crystal, system, functional, remark, shortest silicon–sulfur distance for 5-coordinate silicon [Å], longest Si–S bond length (5-fold coordinated Si) [Å], shortest silicon–tellurium distance for 5-coordinate silicon [Å], longest Si–Te bond length (5-fold coordinated Si) [Å]
"SnS-type monolayer of Si2STe (Si and S above, Si and Te below)", relaxed from a polar start, r²SCAN+rVV10, not checked against measurements; another form is lower than the polar one, 2.26, 3.63, 2.63, 3.31